{"formula": "Hf0.5Zr0.5O2 in the tetragonal P42/nmc structure with Bi replacing 18.8% of the cations, charge-balanced by vacancies on 4.69% of the O sites", "case": "fully relaxed, single Hf13Zr13Bi6O61 SQS", "xc": "r2SCAN+rVV10", "remark": "the tetragonal cell is distorted, and is tetragonal only on average", "mean Bader charge of Bi [e]": 2.00, "mean Bader charge of Hf [e]": 2.73, "mean Bader charge of Zr [e]": 2.69, "mean Bader charge of O [e]": -1.35}
{"formula": "antipolar Pbca phase of ZrO2 with Bi substituted on 18.8% of the cation sites and 4.69% of the O sites vacant for charge compensation", "case": "fully relaxed, single Zr26Bi6O61 SQS", "xc": "r2SCAN+rVV10", "mean Bader charge of Bi [e]": 1.96, "mean Bader charge of Zr [e]": 2.68, "mean Bader charge of O [e]": -1.33}